formula & symmetry & case & theory & remark & surface energy [J/m2] \\
\hline
tetragonal Li1 N2 U1(001) surface & #141 & d$_{slab}$ = 13.8 Å & PBEsol+SOC & doubtful & 0.9 \\
tetragonal Cu4 Si1(110) surface & #87 & d$_{slab}$ = 11.9 Å & PBEsol & - & 1.8 \\
tetragonal Hf2 Sn1(101) surface & #140 & d$_{slab}$ = 12.9 Å & PBEsol & - & 1.7 \\
AuAg5Zn6 & C2/m & (100) surface, 13.5 Å film & HSE06 & doubtful: it includes the strain energy of another functional's geometry & 0.9 \\